Simulation summary

| Formula | Symmetry | System | Theory | Remark | Result |
|---|---|---|---|---|---|
| alpha-quartz SiO2 | P3221, #154 | vacancy-Zr pair (V_{O}–Zr_{Si}), overall spin moment 0 μB when the defect charge is +2, 1 μB when it is +1, metastable arrangement when it is +1 | r2SCAN | it has rearranged away from the named sites; one charge is never the lowest (negative U); an unsure charge correction; one vibration describes it poorly; such barriers missed their lab check, and real ones can be far lower | Marcus activation energy for hole capture by the defect in charge state +1 0.74 eV |
| diamond cubic Si | Fd-3m, #227 | S-In pair (S_{Si}–In_{Si}), N↑ − N↓ equivalent to 0 μB at q = +1 and 1 μB at q = 0 | HISS | such barriers missed their lab check, and real ones can be far lower | Marcus activation energy for electron capture by the defect in charge state +1 0.09 eV |
| 4H-SiC | P63mc, #186 | vacancy-P pair (V_{C}–P_{C}), hk configuration on C sites, total magnetic moment 0 μ_B for q = +1 and 1 μ_B for q = 0 | HISS | one charge is never the lowest (negative U); such barriers missed their lab check, and real ones can be far lower | Marcus activation energy for electron capture by the defect in charge state +1 0.06 eV; classical barrier to hole trapping by the defect in charge state 0, from configuration-coordinate curves 1.89 eV; Marcus activation energy for hole capture by the defect in charge state 0 1.60 eV |